Calculated properties

Ti9In3O2 (space group C2/m), (001) surface / r²SCAN (remark: on the Ti3In side of (001), next to In and Ti) / r2SCAN energy of N2 fragments coadsorbed on neighboring sites -4.96 eV
(01-11) Mo2Ga surface (space group No. 164) / r²SCAN (remark: on (01−11), next to Ga and Mo) / r2SCAN energy of N2 fragments coadsorbed on neighboring sites -1.93 eV
Heusler Cu2HfAl (space group Fm-3m), (110) surface / r²SCAN (remark: on (110), next to Al, Cu and Hf) / r2SCAN energy of N2 fragments coadsorbed on neighboring sites -2.97 eV
(0 1 0) Th2CoC surface (space group No. 63) / r²SCAN (remark: on the Th side of (010), nearest to Co) / r2SCAN energy of N2 fragments coadsorbed on neighboring sites -3.33 eV
(1 1 0) Ru5ZnSn4 surface (space group No. 123) / r²SCAN (remark: on (110), next to Ru, Sn and Zn) / r2SCAN energy of N2 fragments coadsorbed on neighboring sites 0.74 eV
TmRuP (space group Pnma), (101) surface / r²SCAN (remark: on (101), next to P, Ru and Tm) / r2SCAN energy of N2 fragments coadsorbed on neighboring sites -0.29 eV
(0 0 1) Sr2ZnAl surface (space group No. 38) / r²SCAN (remark: on the first side of (001), next to Al, Sr and Zn) / r2SCAN energy of N2 fragments coadsorbed on neighboring sites -2.51 eV